| crystal | space group | functional | remark | mixing enthalpy with respect to P-3m1 Pt2Mg3 and P-3m1 Pt2Ga3 [meV atom⁻¹] |
|---|---|---|---|---|
| Pt2MgGa2 | Cm | r2SCAN+SOC | doubtful: it includes the strain energy of another functional's geometry | -67.89 |